Computed values

Formula  Space group  System  Functional  Density of states within about 0.4 eV of the Fermi energy [states/eV per atom]  Electron spin polarization in an energy window around EF [%]  net spin magnetisation per cell [μ_B]  max. atomic spin moment ms [μ_B]
chromium iron aluminum carbide (CrFe2AlC)  P4/mmm  Mn_Fe center, site fraction 1/12  HSE12  0.224  -12.55  44.66  3.349